DFT results

Within DFT (r2SCAN), gurimite (V₂Ba₃O₈) is found to have a density of 5.16 g/cm³, an energy above competing phases of -141 meV/atom and a cohesive energy of 6.08 eV/atom. As measured, it has a density of 5.14 g/cm³.
MgVO2 (Fd-3m) was studied in DFT (r2SCAN), where its formation energy equals -2.59 eV per atom.
Sn₆IrRu (I4₁22) was studied in DFT (r2SCAN), where its density equals 9.51 g/cm³, its energy above competing phases equals 71 meV/atom, its cohesive energy equals 4.24 eV/atom and its states at Fermi level equals 0.42 per eV per atom.
Within DFT (r2SCAN), a (105)-oriented surface of TiHf₂N (Immm) is found to have a surface energy of 2.14 J/m².